First-principles data

Task: estimate the r²SCAN result for an O atom (bonded to 1 In, 1 Ga and 1 Zn; 2.82 Å from the defect) at an O vacancy (charge 0; the missing O was bonded to 3 Ga; nearest metals Ga at 1.4 Å, Ga at 1.7 Å, Ga at 2.4 Å, Ga at 3.5 Å and In at 3.6 Å) in amorphous mixed oxide of indium, gallium and zinc in the atomic proportions 1:4:1 (remark: such values missed their lab check; a learned potential made the glass).
Answer: nuclear quadrupole coupling constant C_Q of ¹⁷O 5.54 MHz and EFG asymmetry parameter η 0.85

Task: estimate the HSE06 on r2SCAN geometries result for an O atom (bonded to 1 In and 3 Zn; 3.47 Å from the defect) at two interstitial H from a split H2 (charge 0; as one H on metal and a hydroxyl; the metals nearest to either H are Zn at 1.7 Å, Zn at 1.7 Å, Zn at 2.3 Å, Zn at 2.4 Å and Zn at 2.6 Å) in amorphous In-Zn oxide (In:Zn = 1:5) (remark: such values missed their lab check; a learned potential made the glass).
Answer: nuclear quadrupole coupling constant C_Q of ¹⁷O -2.77 MHz

Q: What does HSE06 on r2SCAN geometries give for an O atom (neighbours Ga at 1.92 Å (which has 4 O), Zn at 1.95 Å (3 O), Zn at 2.00 Å (4 O), Ga at 2.12 Å (5 O); 2.38 Å from the defect) at an O vacancy holding two H (charge 0; as two H on metals; the missing O was bonded to 2 Ga and 1 Zn; nearest metals Ga at 2.0 Å, Zn at 2.0 Å, Ga at 2.3 Å, Ga at 3.2 Å and Ga at 3.2 Å) in amorphous Ga-Zn oxide (Ga:Zn = 2:1) (remark: such values missed their lab check; a learned potential made the glass; the sign means little, as η is near 1)?
A: The nuclear quadrupole coupling constant C_Q of ¹⁷O is 2.47 MHz and the EFG asymmetry parameter η is 0.95.

Task: estimate the r2SCAN with semicore states result for an O atom (bonded to 3 Ga at 1.83 to 1.98 Å) in amorphous In-Ga oxide (In:Ga = 1:5) (defect-free, quenched sample 3) (remark: such values missed their lab check; a learned potential made the glass).
Answer: nuclear quadrupole coupling constant C_Q of ¹⁷O 4.70 MHz

Q: What does HSE06 on r2SCAN geometries give for an O atom (bonded to 1 In, 1 Ga and 1 Zn; 3.92 Å from the defect) at an O vacancy (charge 0; the missing O was bonded to 2 In and 1 Ga; nearest metals Ga at 1.5 Å, In at 2.4 Å, In at 2.5 Å, Zn at 2.9 Å and Ga at 2.9 Å) in amorphous In-Ga-Zn oxide (In:Ga:Zn = 2:3:1) (remark: such values missed their lab check; a learned potential made the glass)?
A: The nuclear quadrupole coupling constant C_Q of ¹⁷O is 5.00 MHz.

Q: What does HSE06 on r2SCAN geometries give for an O atom (bonded to 4 In; 2.76 Å from the defect) at an O vacancy holding one H (charge +1; as H on metal; the missing O was bonded to 4 In; nearest metals In at 2.0 Å, In at 2.3 Å, In at 2.4 Å, In at 2.8 Å and In at 4.0 Å) in In$_2$O$_3$ with an amorphous structure (remark: such values missed their lab check; a learned potential made the glass)?
A: The nuclear quadrupole coupling constant C_Q of ¹⁷O is 5.17 MHz.

Task: estimate the r²SCAN result for an O atom (bonded to 1 Ga and 2 Zn; 2.81 Å from the defect) at interstitial H (charge -1; as H on metal; nearest metals Zn at 1.6 Å, Zn at 1.8 Å, Ga at 2.5 Å, Zn at 3.1 Å and Zn at 3.3 Å) in amorphous mixed oxide of indium, gallium and zinc in the atomic proportions 1:3:6 (remark: such values missed their lab check; a learned potential made the glass; usually not the lowest form at this charge).
Answer: nuclear quadrupole coupling constant C_Q of ¹⁷O -5.19 MHz and EFG asymmetry parameter η 0.78

Task: estimate the LAK on r2SCAN geometries result for an O atom (bonded to 2 Ga and 1 Zn; 2.82 Å from the defect) at interstitial H (charge -1; as a hydroxyl; nearest metals Ga at 2.2 Å, Zn at 2.4 Å, Zn at 2.5 Å, Ga at 2.5 Å and Zn at 2.6 Å) in amorphous mixed oxide of indium, gallium and zinc in the atomic proportions 1:2:1 (remark: such values missed their lab check; a learned potential made the glass; metals trap two of the electrons, and in HSE06 such forms are almost never as stable as charge +1; includes a lasting rearrangement of the glass).
Answer: nuclear quadrupole coupling constant C_Q of ¹⁷O 5.19 MHz

Task: estimate the LAK on r2SCAN geometries result for an O atom (bonded to 4 In at 2.06 to 2.46 Å) in amorphous oxide of In and Zn in the atomic ratio 5:1 (defect-free, quenched sample 5) (remark: such values missed their lab check; a learned potential made the glass).
Answer: nuclear quadrupole coupling constant C_Q of ¹⁷O -3.08 MHz

Task: estimate the LAK on r2SCAN geometries result for an O atom (bonded to 2 In and 1 Ga; 3.77 Å from the defect) at an O vacancy with one H 4.4 Å away (charge +1; as H on metal; the missing O was bonded to 2 Ga and 1 Zn; the metals nearest to the vacant site are Ga at 1.8 Å, Ga at 2.0 Å, Zn at 2.7 Å, Zn at 2.9 Å and Zn at 3.2 Å) in amorphous InGaZnO4 (cooled at 3 K/ps) (remark: such values missed their lab check; a learned potential made the glass).
Answer: nuclear quadrupole coupling constant C_Q of ¹⁷O 5.41 MHz

Q: What does LAK on r2SCAN geometries give for an O atom (bonded to 1 In and 3 Zn; 2.11 Å from the defect) at an O vacancy (charge +2; the missing O was bonded to 4 Zn; nearest metals Zn at 2.0 Å, Zn at 2.1 Å, Zn at 2.3 Å, Zn at 2.5 Å and Zn at 3.5 Å) in amorphous oxide of In and Zn in the atomic ratio 1:2 (remark: such values missed their lab check; a learned potential made the glass; includes a lasting rearrangement of the glass)?
A: The nuclear quadrupole coupling constant C_Q of ¹⁷O is 2.48 MHz.

Task: estimate the LAK on r2SCAN geometries result for an O atom (bonded to 2 In and 2 Zn; 3.00 Å from the defect) at interstitial H (charge -1; as a hydroxyl; nearest metals Zn at 2.2 Å, In at 2.4 Å, Zn at 2.4 Å, Zn at 2.7 Å and Zn at 3.0 Å) in amorphous mixed oxide of indium, gallium and zinc in the atomic proportions 1:1:2 (remark: such values missed their lab check; a learned potential made the glass; it may ionize in a larger cell; metals trap two of the electrons, and in HSE06 such forms are almost never as stable as charge +1).
Answer: nuclear quadrupole coupling constant C_Q of ¹⁷O 2.72 MHz